Simulation summary

Compound & Method & Remark & ΔH‡ (298 K, singlet path, vs. separated reactants) [kJ mol⁻¹] \\
\hline
GeCl$_2$(NH$_2$)$_2$ + NH$_3$ → GeCl(NH$_2$)$_3$ + HCl (gas-phase protonolysis) & PW6B95-D3(BJ)//ωB97X-D3(BJ) & the same calculation in ωB97M-V missed its lab check on activation energies; the saddle lies below the separated products & 23.9 \\